DFT results

Task: estimate the r²SCAN result for Si39C41 (space group #82).
Answer: ρ_calc 3.23 g/cc, E_compound − E_competing phases 41 meV atom⁻¹ and E_coh 6.43 eV per atom

Q: What does r2SCAN+rVV10 give for the (31-1) surface of NiPdF8 (space group C2) (no spin) (remark: may be polar)?
A: The specific surface energy is 0.90 J m⁻².

Q: What does HSE06, as a correction to r2SCAN+rVV10 give for the NaLiCdSnS4(20-1) surface (space group #13)?
A: The ionisation energy calculated with HSE06 is 5.91 eV and the E_vac − E_C (HSE06) is 3.65 eV.

Q: What does r2SCAN+rVV10 give for TlCl2 (space group #88)?
A: The average volume per atom is 30.6 Å3/atom.

Task: estimate the r2SCANh result for MgUHf22O24N16 (space group #1).
Answer: calculated bandgap 2.66 eV

Task: estimate the r²SCAN result for Zr3Ni5Pt4 (space group #12).
Answer: ρ_calc 12.84 g/cc, E_coh 6.01 eV per atom and electronic DOS g(E_F) 0.165 per eV per atom

Q: What does r²SCAN give for Ba4V2O8Te (space group #12)?
A: The shear modulus μ is 18 GPa and the Young modulus is 47 GPa.

Task: estimate the r²SCAN result for CaZn3Al2 (space group #65).
Answer: ρ_calc 4.49 g/cc, E_coh 2.53 eV per atom and electronic DOS g(E_F) 0.245 per eV per atom

Task: estimate the the study of adsorption in HSE06+D4 (starting from r2SCAN's structures) result for the Sc6Hf7Ti3AsTe31(0001) surface (space group #156).
Answer: energy of adsorption of COOH from the D4-corrected HSE06 hybrid functional -0.88 eV, energy of adsorption of HCOO from the D4-corrected HSE06 hybrid functional -0.71 eV and adsorption energy of COOH relative to that of HCOO at the HSE06-D4 level -0.17 eV

Q: What does r²SCAN give for the YMn2B2C(103) surface (space group #139)?
A: The specific surface energy is 1.90 J m⁻².

Q: What does r2SCAN+rVV10 give for CuBe2AlTe4 (space group Pmn21)?
A: The average volume per atom is 24.7 Å3/atom.

Q: What does r²SCAN give for the Ni6As5Te3(0001) surface (space group #164) (remark: on (0001), S next to Te, H to As)?
A: The r2SCAN H2S(g) dissociative chemisorption barrier is 0.91 eV, the r2SCAN activation energy for dissociation of adsorbed H2S is 1.00 eV, the TS energy for H2S bond scission calculated with the r2SCAN meta-GGA is 0.91 eV and the H2S dissociated-state energy with the fragments next to each other (r2SCAN meta-GGA) is 0.83 eV.

Q: What does PBEsol give for Ti5Ta (space group P6/mmm)?
A: The shear modulus μ is 51 GPa and the Young modulus is 135 GPa.

Q: What does HSE06 give for SrLaScHfO6 (space group #7)?
A: The calculated bandgap is 5.83 eV.

Q: What does r2SCAN+rVV10 give for GdSBr (space group #59)?
A: The bulk modulus is 25 GPa.

Q: What does r²SCAN give for a neutral O vacancy in Sr2Sc2O5 (space group Ima2)?
A: The total magnetic moment change ΔM upon vacancy formation is 0.00 μB.